formula; symmetry; theory; mean Bader charge of Ru [e]; mean Bader charge of Al [e]
Ru₂Al₃; I4/mmm, tetragonal; DFT-r2SCAN; -2.85; 1.90